DFT results

rVV10 gives the (11-20) surface of CuPt-ordered InAlP2 (R3m) (12.1 Å film) an electron affinity (EA) of 4.2 eV.
DFT-PBEsol predicts that a neutral hafnium-site vacancy in monoclinic hafnium(IV) oxide (hafnium-rich, 24 atoms/cell) has an E_form of 16.8 eV.
optB88-vdW gives a nanosheet of BiSbSeTe2 (No. 10) (1 ML) a theoretical smallest direct gap of 1.117 eV.
r2SCAN+D3(BJ) predicts that a nanosheet of ordered InSe0.5S0.5 (No. 6) (1 ML) has a mean NN distance of 2.555 Å, a vertical height h between the lowest and highest atoms of 5.421 Å, a lattice parameter along the a axis of 3.940 Å and a b lattice parameter of 6.814 Å.
revPBE predicts that a neutral O interstitial in Sr3CuFe2O6 (P4/mmm) (48-atom cell, from the pure elements) (remark: doubtful: it includes the strain energy of another functional's geometry) has an E_form of -2.4 eV.
WC predicts that the (0001) facet of Sc3Cd (No. 194) (15.6 Å slab) (remark: doubtful: it includes the strain energy of another functional's geometry) has a surface energy γ of 1.3 J m-2.
r2SCAN+D3(BJ) gives trilithium bismuthide (Li3Bi) (No. 194) (remark: doubtful: it includes the strain energy of another functional's geometry) a heat of formation of -0.6 eV per atom. In experiments on Li3Bi (Fm-3m), the formation enthalpy is -55.5 kcal/mol (298 K).
WC predicts that the (10-10) facet of carborundum (SiC) (No. 194) (12.4 Å slab) (remark: doubtful: it includes the strain energy of another functional's geometry) has a surface energy γ of 3.3 J m-2. In experiments on SiC (phase not stated), the mean surface energy is 2.8 J/m² (ceramic).
PET-MAD-S 1.6 (machine-learned potential) predicts that the (1 0 0) facet of BaCu2PAs (No. 107) (8.2 Å slab) has a surface energy γ of 0.8 J m-2.
PET-OMat-S (machine-learned potential) gives InAlAsSb (No. 160) a heat of formation of -0.2 eV per atom.
PBE+D3(BJ) gives arsenic replacing selenium (site 3 of 6) in W3MoS2Se6 (No. 156) (x_As = 4.17%) (remark: doubtful: the moment doesn't fit the electron count, so bands are partly filled on this k-mesh) a theoretical widest band gap in the vicinity of the Fermi level of 0.244 eV and a theoretical E_LUMO − E_HOMO of 0.000 eV.
HSE06@PBE gives Mg2CdZnO4 (No. 156) a theoretical widest band gap in the vicinity of the Fermi level of 2.122 eV and a theoretical E_LUMO − E_HOMO of 2.122 eV.